Computed values

DFT (r2SCAN) predicts that a (103) slab of Zr2Sn (space group Pnma, No. 62) has a workfunction of 3.69 eV.
DFT (r2SCAN) gives Ti8W2Os7Si2 (space group I4/mmm, No. 139) a calculated density of 12.82 g/cc, a cohesive energy per atom of 6.94 eV atom⁻¹ and a DOS at EF of 0.259 per eV per atom.
DFT (r2SCAN) gives NiTh5O8 (space group P-3m1, No. 164) a calculated density of 9.93 g/cc, an E_hull (compound itself excluded from the hull) of 105 meV atom⁻¹, a cohesive energy per atom of 7.62 eV atom⁻¹ and a DOS at EF of 0.20 per eV per atom.
r2SCAN+U predicts that BiCr8TiSn7As7O48 (space group C2) (remark: the magnetic order is undecided) has a largest local moment of 2.43 μB, a saturation magnetization of 0.09 T and an energy of the lowest non-ferromagnetic order relative to the ferromagnetic state of -2 meV per magnetic atom.
DFT (r2SCAN) predicts that Na3LaH2O2 (space group Pmma) has a mean atomic volume of 15.0 Å3/atom.
r2SCAN+U, with faces that a learned potential relaxed and DFT didn't predicts that CsFeTi2O6 (space group Immm, No. 71) has an E_f (5 nm NP, from slabs relaxed by MLIP, not DFT) of -2.639 eV atom⁻¹.
r2SCAN+rVV10 predicts that a (11-23) slab of Pt2MoP7F24 (space group R3m, No. 160) has a surface formation energy of 0.14 J/m^2.
hybrid DFT (HSE06) predicts that Sr7W5O22 (space group P-1, No. 2) has a mean atomic volume of 15.9 Å3/atom.
r2SCAN+rVV10 predicts that a (110) slab of LiPd2ScTe2 (space group I-42d, No. 122) has a surface formation energy of 0.96 J/m^2.
DFT (r2SCAN) gives Y2OsO6 (space group P4_2/mnm, No. 136) a formation energy per atom of -2.61 eV atom⁻¹.
DFT (r2SCAN) predicts that NaLa4Rh6Ga6 (space group Im-3m, No. 229) has a mean atomic volume of 20.4 Å3/atom.
DFT (r2SCAN) gives Ta4C3N (space group Pm-3m) a surface energy γ of the lowest-energy face in its most stable termination at the carbon-rich limit of 1.44 J/m^2 and an electron work function of the most easily formed surface with its most stable termination in the carbon-rich limit of 3.43 eV.
r2SCAN+rVV10 gives a (201) slab of BaO3 (space group P-42_1m, No. 113) a surface formation energy of 0.99 J/m^2.
DFT (r2SCAN) predicts that Ta3Ru8Al5 (space group P4/mmm, No. 123) has a mean atomic volume of 14.2 Å3/atom.
RPBE predicts that MgZnTa4O12 (space group Cmmm) has a DFT (RPBE) adsorption energy for H* of 0.67 eV.
r2SCAN+rVV10, with faces that a learned potential relaxed and DFT didn't gives Ga3Ge2As3 (space group I2_13, No. 199) an E_f (5 nm NP, from slabs relaxed by MLIP, not DFT) of -0.081 eV atom⁻¹.
r2SCANh gives ZrTa7V7WO40 (space group P1, No. 1) a formation energy per atom of -2.82 eV atom⁻¹.
HSEsol predicts that PrAg16Ga8Al7Se32 (space group P-4) (remark: 4f moments left out) has a net spin moment of 0.00 μB/atom.
r2SCAN+rVV10 predicts that the (100) surface of Mg5In4Ga4Se17 (space group I-4) has a surface formation energy of 0.59 J/m^2.
DFT (r2SCAN) predicts that the (331) surface of Heusler Pd2TiSn (space group Fm-3m) has a workfunction of 4.53 eV.
DFT (r2SCAN) predicts that Fe2AlB2 (space group Pbam) has a ΔE for the lowest-energy site swap of two unlike atoms of 2.27 eV.
hybrid DFT (HSE06) gives GeSClF (space group Pna2_1, No. 33) a computed smallest direct gap of 4.99 eV, a computed SOC-corrected band gap of 4.88 eV, a calculated density of 2.00 g/cc and an E_hull (compound itself excluded from the hull) of 1 meV atom⁻¹.
DFT (r2SCAN) predicts that a neutral Te vacancy in Ca4SiTe2 (space group Cc) (Te-rich) has a defect formation energy of 4.27 eV.
DFT (r2SCAN) gives a (0001) slab of Hf3O (space group R-3c, No. 167) a workfunction of 4.29 eV.
DFT (r2SCAN) gives Tl31Cu(P2O7)8 (space group P3, No. 143) a formation energy per atom of -1.77 eV atom⁻¹.
r2SCAN+rVV10 gives KBeSb (space group P4/nmm, No. 129) a compression modulus of 30 GPa.
r2SCAN, against HSE06's band edges predicts that hydrogen in an interstitial position in LiGaZrSn2Ta2O13 (space group C222_1, No. 20) has a defect donor level below the conduction band edge of 0.11 eV, a depth of the defect's deepest level from the nearer band edge of 0.11 eV, an EA − EV of 3.98 eV and a defect formation energy of the +1 hydrogen interstitial at the valence band edge with respect to gaseous H2 of -2.20 eV.
r2SCAN+rVV10 gives Sn(OH)F3 (space group P2_1/m, No. 11) a calculated density of 4.47 g/cc, an E_hull (compound itself excluded from the hull) of 76 meV atom⁻¹ and a cohesive energy per atom of 4.01 eV atom⁻¹.
G₀W₀@r2SCAN (with r2SCAN's spin-orbit coupling added) gives Ga2Ge2AsTe (space group R-3m, No. 166) a computed min. direct gap (G0W0, incl. SOC) of 1.10 eV and a computed minimum direct gap minus fundamental gap from G0W0 with spin-orbit coupling of 0.40 eV.
DFT (r2SCAN) gives ScCo2Si (space group Fm-3m) a largest local moment of 1.05 μB, a saturation magnetization of 0.00 T, a modulus of the electron spin polarization P(EF) of 0.00 % and an energy of the lowest non-ferromagnetic order relative to the ferromagnetic state of -11 meV per magnetic atom.
r2SCAN+rVV10 gives KAc3GeTe3 (space group P2_1/m, No. 11) a calculated density of 6.41 g/cc, an E_hull (compound itself excluded from the hull) of 11 meV atom⁻¹ and a cohesive energy per atom of 4.59 eV atom⁻¹.
r2SCAN+rVV10 gives IrPTe (space group P2_13, No. 198) a computed smallest direct gap of 1.79 eV.